First-principles data

## bare Ru(0001), reaction HfCl4 → HfCl3* + Cl* at a full inhibitor layer of 2,2,6,6-tetramethyl-3,5-heptanedione (enol) (bound by Hthd → C11H19O2* + ½ H2; 1.9 per nm²), less one molecule per cell,, 1.57 nm² cell
r2SCAN+rVV10 results
reacting Hf–Cl bond distance at the saddle point: 3.08 Å
reacting Hf–Ru bond distance at the saddle point: 2.92 Å
reacting Cl–Ru bond distance at the saddle point: 2.44 Å

## clean W(110), reaction HfCl4 → HfCl3* + Cl* at a full inhibitor layer of (dimethylamino)trimethylsilane (bound by SiMe3(NMe2) → SiC5H14N* + ½ H2; 2.0 per nm²), cell footprint 1.48 nm²
r2SCAN+rVV10 results
remark: the inhibitors move aside, over an unknown barrier
reacting Hf–Cl bond distance at the saddle point: 2.69 Å
reacting Cl–W bond distance at the saddle point: 3.00 Å